Calculated properties

* ordered Mg₀.₅Hg₀.₅S₀.₈₇₅Se₀.₁₂₅ (P3m1, trigonal): TASK hole conductivity effective mass (directional harmonic mean) 0.487 m₀
* MgTl₂HfTe₄ (P4/nbm, tetragonal): LDA hole conductivity effective mass (directional harmonic mean) 0.668 m₀
* RbLiHgSe₂ (I4̄m2, tetragonal): LDA hole conductivity effective mass (directional harmonic mean) 0.225 m₀, VRH shear modulus G 18.05 GPa, polycrystalline Young's modulus (Hill) 46.49 GPa, elastic constant C11 69.83 GPa, elastic constant C12 19.22 GPa
* Na2SnS2Te (Imm2): r²SCAN (remark: doubtful) hole conductivity effective mass (directional harmonic mean) 0.831 m₀
* N (nitrogen) (P6₃/mmc, hexagonal), at 0.5 GPa: r2SCAN+D3(BJ) (remark: doubtful: two programs disagree under rev-vdW-DF2) hole conductivity effective mass (directional harmonic mean) 2.732 m₀
* delafossite YCuO₂ (R3̄m, rhombohedral), +3% biaxial strain in the (0001) plane: PBEsol hole conductivity effective mass (directional harmonic mean) 1.594 m₀, total energy per atom referenced to zero strain 14.71 meV/atom, direction-averaged in-plane stress σ_ip (positive for tension) 5.413 GPa
* SrAg2S2 (P-3m1): PBEsol hole conductivity effective mass (directional harmonic mean) 0.312 m₀, VRH shear modulus G 26.54 GPa, polycrystalline Young's modulus (Hill) 70.21 GPa, elastic constant C11 108.5 GPa, elastic constant C12 47.57 GPa
* C₆H₁₃ClN₂ (Cmc2₁, orthorhombic), at 1 GPa: rVV10 (remark: doubtful: two programs disagree under rVV10) hole conductivity effective mass (directional harmonic mean) 5.717 m₀
* C₁₆H₁₀HgN₄O₂ (P1̄, triclinic): vdW-DF-cx hole conductivity effective mass (directional harmonic mean) 1.713 m₀
* Y₂Sc₂InN₅ (C2/m, monoclinic): PBEsol hole conductivity effective mass (directional harmonic mean) 0.488 m₀, median ħω of optical transitions 4.689 eV, relative energy vs. Imm2 ordering -6.318 meV/atom
* SiO2 (P1): PBEsol (remark: doubtful: it relaxed to a cell whose proportions differ from the given one's by over 8%) hole conductivity effective mass (directional harmonic mean) 4.644 m₀
* CaSnC₂O₆ (R3̄, rhombohedral), -1.5% biaxial strain in the (0001) plane: PBEsol hole conductivity effective mass (directional harmonic mean) 2.414 m₀, total energy per atom referenced to zero strain 2.044 meV/atom, direction-averaged in-plane stress σ_ip (positive for tension) -1.532 GPa
* C₆H₄BCl₃N₂Se (C2/m, monoclinic), at 6 GPa: TASK hole conductivity effective mass (directional harmonic mean) 1.495 m₀
* RbCuGe₂ (P4₂/mmc, tetragonal): rSCAN (remark: doubtful) hole conductivity effective mass (directional harmonic mean) 0.424 m₀
* HgN₆ (P2₁/c, monoclinic): PBEsol+D3(BJ) hole conductivity effective mass (directional harmonic mean) 2.347 m₀
* Pb₂MgSe₃ (Immm, orthorhombic), +3% biaxial strain in the (001) plane: LDA hole conductivity effective mass (directional harmonic mean) 0.183 m₀, total energy per atom referenced to zero strain 14.55 meV/atom, direction-averaged in-plane stress σ_ip (positive for tension) 3.001 GPa
* M'-lutetium tantalate, +1.5% biaxial strain in the (010) plane: r²SCAN hole conductivity effective mass (directional harmonic mean) 1.650 m₀, median ħω of optical transitions 9.175 eV, total energy per atom referenced to zero strain 5.628 meV/atom, direction-averaged in-plane stress σ_ip (positive for tension) 5.247 GPa
* C₃H₃BrO₂ (Cmc2₁, orthorhombic), at 3 GPa: rVV10 hole conductivity effective mass (directional harmonic mean) 3.090 m₀, median ħω of optical transitions 7.546 eV
* Rb2PbHfSe4 (P2/m): SCAN+rVV10 hole conductivity effective mass (directional harmonic mean) 0.366 m₀
* Ruddlesden-Popper Ba₂ZrO₄ (I4/mmm, tetragonal), +3% shear strain between [001] and [100]: HSE06 (remark: doubtful) hole conductivity effective mass (directional harmonic mean) 1.492 m₀
* HfZr3O8 (C2/m): r²SCAN hole conductivity effective mass (directional harmonic mean) 1.942 m₀
* GaAl₂N₃ (Amm2, orthorhombic): r²SCAN hole conductivity effective mass (directional harmonic mean) 0.513 m₀
* NaCu₂VS₄ (P4̄2m, tetragonal), on the lattice of NaCu2VSe4: vdW-DF3-opt1 (remark: doubtful) hole conductivity effective mass (directional harmonic mean) 0.851 m₀
* ZrSn₂S₄Se₂ (Cm, monoclinic), +0.8% uniaxial strain along [010]: LDA (remark: doubtful) hole conductivity effective mass (directional harmonic mean) 0.437 m₀